Formula, System, Method, Remark, C_Q(⁶⁷Zn) [MHz], Electric field gradient asymmetry parameter
amorphous indium gallium zinc oxide with an atomic ratio of In:Ga:Zn = 3:1:2, "Zn atom (bonded to 4 O; 3.82 Å from the defect) at an O vacancy holding one H (charge +1; as H on metal; the missing O was bonded to 2 In, 1 Ga and 1 Zn; nearest metals In at 2.0 Å, In at 2.2 Å, Ga at 2.3 Å, Zn at 2.9 Å and Ga at 3.3 Å)", r2SCAN, such values missed their lab check; a learned potential made the glass, -25.2, 0.84